Simulation summary

Compound; Symmetry; Method; Calculated layer band gap [eV]
CoMnO4; Pmc21; HSE06; 2.78